ferroelectric LiNbO3 (R3c), interstitial Cl / r2SCAN meta-GGA (remark: the guest may have taken a host atom's site) / nearest-neighbour Cl–O distance, charge state +3: 1.63 Å / nearest-neighbour Cl–O distance, charge state +1: 1.76 Å
ZrO2 (Pca21), interstitial Cl / HSE06 hybrid DFT (remark: this charge state isn't settled) / nearest-neighbour Cl–O distance, charge state +3: 1.60 Å / nearest-neighbour Cl–Zr distance, charge state -3: 2.41 Å
rhombohedral BTO, chlorine interstitial / HSE06 hybrid DFT (remark: this charge state isn't settled) / nearest-neighbour Cl–O distance, charge state +5: 1.64 Å
alpha-aluminum oxide (No. 167), chlorine interstitial / r2SCAN meta-GGA / nearest-neighbour Cl–O distance, charge state +3: 1.76 Å